Simulation summary

At the r2SCAN with semicore states level, a Zn atom (bonded to 4 O at 1.94 to 2.03 Å) in indium zinc oxide (amorphous, 1 In per 5 Zn) (defect-free, melt-quenched sample 5) (remark: such values missed their lab check; a learned potential made the glass) shows a ⁶⁷Zn C_Q of 10.5 MHz.
At the HSE06 on r2SCAN geometries level, a Zn atom (bonded to 4 O; 2.27 Å from the defect) at interstitial H (charge +1; as a hydroxyl; nearest metals Zn at 2.3 Å, Zn at 2.5 Å, Zn at 2.5 Å, Zn at 2.6 Å and Ga at 2.8 Å) in amorphous multicomponent oxide with In, Ga and Zn cations in a mole ratio of 2:1:3 (remark: such values missed their lab check; a learned potential made the glass; the sign means little, as η is near 1) shows a ⁶⁷Zn C_Q of 26.2 MHz.
According to DFT (r2SCAN), a Zn atom (neighbours O at 1.89, 1.93, 1.96 and 2.06 Å; nearest metal Zn at 2.68 Å; 2.51 Å from the defect) at interstitial H (charge +1; as a hydroxyl; nearest metals Zn at 2.3 Å, Zn at 2.5 Å, Zn at 2.5 Å, Zn at 2.5 Å and In at 2.6 Å) in indium zinc oxide (amorphous, 1 In per 3 Zn) (remark: such values missed their lab check; a learned potential made the glass) has a ⁶⁷Zn C_Q of 29.9 MHz and a quadrupolar asymmetry parameter ηQ of 0.58.
At the LAK on r2SCAN geometries level, a Zn atom (bonded to 4 O at 1.92 to 2.08 Å) in indium zinc oxide (amorphous, 5 In per 1 Zn) (defect-free, melt-quenched sample 7) (remark: such values missed their lab check; a learned potential made the glass; the sign means little, as η is near 1) shows a ⁶⁷Zn C_Q of 29.1 MHz.